Simulation summary

Task: estimate the r2SCAN meta-GGA result for NaCuFe2S4 (Cm).
Answer: maximum on-site magnetic moment 3.35 Bohr magnetons, spontaneous magnetization 0.00 T and lowest energy among non-FM spin configurations, referenced to FM -427 meV per magnetic atom

Q: What does r2SCAN meta-GGA give for V3Cr2OsSi2 (Pmm2)?
A: The maximum on-site magnetic moment is 1.52 Bohr magnetons, the spontaneous magnetization is 0.00 T, the spin polarization ratio at the Fermi energy (absolute value) is 0.0 % and the lowest energy among non-FM spin configurations, referenced to FM is -43 meV per magnetic atom.

Task: estimate the r2SCAN meta-GGA result for manganese hexafluorozirconate (R-3).
Answer: maximum on-site magnetic moment 4.25 Bohr magnetons, spontaneous magnetization 0.00 T and lowest energy among non-FM spin configurations, referenced to FM -1 meV per magnetic atom

Q: What does r²SCAN+U give for GaMoF₆ (R-3) (remark: the magnetic order is undecided)?
A: The maximum on-site magnetic moment is 1.78 Bohr magnetons, the spontaneous magnetization is 0.34 T and the lowest energy among non-FM spin configurations, referenced to FM is 0.0 meV per magnetic atom.

Q: What does r2SCAN meta-GGA give for UVN₃ (Pnma)?
A: The maximum on-site magnetic moment is 1.08 Bohr magnetons, the spontaneous magnetization is 0.42 T, the spin polarization ratio at the Fermi energy (absolute value) is 90 % and the lowest energy among non-FM spin configurations, referenced to FM is 20 meV per magnetic atom.

Q: What does r²SCAN+U+rVV10 give for O3-type potassium chromite?
A: The maximum on-site magnetic moment is 2.46 Bohr magnetons, the spontaneous magnetization is 0.00 T and the lowest energy among non-FM spin configurations, referenced to FM is -5 meV per magnetic atom.

Q: What does r²SCAN+rVV10 give for CoPdCl₄ (P2/m)?
A: The maximum on-site magnetic moment is 2.59 Bohr magnetons, the spontaneous magnetization is 0.00 T and the lowest energy among non-FM spin configurations, referenced to FM is -2 meV per magnetic atom.

Task: estimate the r2SCAN meta-GGA result for SrLaCoFeO₆ (R3) (remark: the magnetic order is undecided).
Answer: maximum on-site magnetic moment 3.54 Bohr magnetons, spontaneous magnetization 0.62 T and spin polarization ratio at the Fermi energy (absolute value) 36 %